{"formula": "Mo6CaS8", "sg": "R-3", "case": "Se dopant on a S site (SeS) (next to 1 Ca and 3 Mo), 1/16 substitution", "xc": "r²SCAN", "substitution energy E_sub [eV]": 0.63}
{"formula": "In3GaSe3S", "case": "Zn substituting for Ga in a sheet, 1 in 4", "xc": "PBEsol", "substitution energy E_sub [eV]": 0.85}
{"formula": "Sc5In2AlN8", "sg": "C222", "case": "C substituting for N (next to 1 Al, 1 In and 4 Sc), 1 in 16", "xc": "MACE-MPA-0 (machine-learned potential)", "substitution energy E_sub [eV]": 2.88}
{"formula": "Pt4SSe7", "sg": "P3m1", "case": "Sb substituting for Pt (site 4 of 4), 1 in 12", "xc": "rVV10", "substitution energy E_sub [eV]": 0.81}
{"formula": "MAX-phase GaTi2C", "case": "F dopant on a C site (FC), 1/8 substitution", "xc": "r2SCAN+D3(BJ)-ATM", "remark": "doubtful", "substitution energy E_sub [eV]": -1.18}
{"formula": "PdV7", "sg": "I4/mmm", "case": "Pt dopant on a Pd site (Pt_{Pd}), 1/4 substitution", "xc": "r2SCAN+rVV10", "substitution energy E_sub [eV]": -1.40}
{"formula": "GaBiO2S", "sg": "P4mm", "case": "As dopant on a S site (AsS), 1/6 substitution", "xc": "SevenNet-0 (machine-learned potential)", "substitution energy E_sub [eV]": 2.01}
{"formula": "ScMgSe2", "sg": "P-3m1", "case": "Cl dopant on a Se site (ClSe) (next to 3 Mg and 3 Sc), 1/18 substitution", "xc": "rMS-RPBEl", "substitution energy E_sub [eV]": 1.22}
{"formula": "IrO2", "sg": "Pa-3", "case": "Se dopant on an O site (SeO), 1/16 substitution", "xc": "HSE06", "substitution energy E_sub [eV]": 2.68}
{"formula": "ZrScTe", "sg": "P4/nmm", "case": "Hf dopant on a Sc site (HfSc), 1/8 substitution", "xc": "r2SCAN+SOC", "remark": "doubtful: it includes the strain energy of another functional's geometry", "substitution energy E_sub [eV]": 1.16}
{"formula": "Ga4InAu3Ca2", "sg": "P-4m2", "case": "Tl dopant on an In site (TlIn), 1/4 substitution", "xc": "PBEsol", "substitution energy E_sub [eV]": 0.55}
{"formula": "SnHgAg2S3Se", "sg": "Cm", "case": "Cl dopant on a S site (ClS) (site 1 of 2), 1/12 substitution", "xc": "HSE06", "remark": "doubtful: it includes the strain energy of another functional's geometry", "substitution energy E_sub [eV]": 0.36}